Simulation summary

Compound; Space group; Theory; Result
NaCdSbS3; C2/c; DFT (r2SCAN); "occupation n_4d per Cd atom 10; centre of gravity of the occupied Cd 4d states with respect to the top of the valence band -7.91 eV; occupation n_5s per Sb atom 1.8; centre of gravity of the occupied Sb 5s states with respect to the top of the valence band -8.20 eV; occupation n_5p per Sb atom 2.5; occupation n_3p per S atom 4.9"
Y₂Ir₅B₄; Fmmm; DFT (r2SCAN); "occupation n_4d per Y atom 2.0; normalized first moment of the occupied Y 4d projected density of states about EF -3.48 eV; occupation n_5d per Ir atom 7.8; normalized first moment of the occupied Ir 5d projected density of states about EF -4.24 eV; occupation n_2p per B atom 2.5; normalized first moment of the occupied B 2p projected density of states about EF -5.15 eV"
KTe₃O₆F; R3̄; DFT (r2SCAN); "occupation n_3p per K atom 6.0; centre of gravity of the occupied K 3p states with respect to the top of the valence band -11.72 eV; occupation n_5s per Te atom 1.4; centre of gravity of the occupied Te 5s states with respect to the top of the valence band -8.32 eV; occupation n_5p per Te atom 1.9; centre of gravity of the occupied Te 5p states with respect to the top of the valence band -4.44 eV"
Sn₃Bi; Fm3̄m; r²SCAN+rVV10; "occupation n_6p per Bi atom 2.9; normalized first moment of the occupied Bi 6p projected density of states about EF -3.15 eV"
Ba₂Pt₄Ge₃Sb; P4̄m2; DFT (r2SCAN); "occupation n_5p per Ba atom 6.0; normalized first moment of the occupied Ba 5p projected density of states about EF -13.30 eV; occupation n_5d per Pt atom 9.1; normalized first moment of the occupied Pt 5d projected density of states about EF -3.46 eV; occupation n_4s per Ge atom 1.6; normalized first moment of the occupied Ge 4s projected density of states about EF -8.69 eV"
Rb2NaNbTe4; I-42m; r²SCAN+rVV10; "occupation n_5p per Te atom 4.7; centre of gravity of the occupied Te 5p states with respect to the top of the valence band -1.47 eV"
La6Ag5In; Cmmm; DFT (r2SCAN); "occupation n_5d per La atom 2.2; normalized first moment of the occupied La 5d projected density of states about EF -1.76 eV; occupation n_4f per La atom 0.1; normalized first moment of the occupied La 4f projected density of states about EF -1.40 eV; occupation n_4d per Ag atom 9.7; normalized first moment of the occupied Ag 4d projected density of states about EF -5.06 eV"
ordered In₀.₅Ga₀.₅F₂; C2/c; DFT (r2SCAN); "occupation n_5s per In atom 1.7; centre of gravity of the occupied In 5s states with respect to the top of the valence band -1.99 eV; occupation n_5p per In atom 0.5; centre of gravity of the occupied In 5p states with respect to the top of the valence band -4.30 eV; occupation n_4s per Ga atom 0.4; centre of gravity of the occupied Ga 4s states with respect to the top of the valence band -8.91 eV"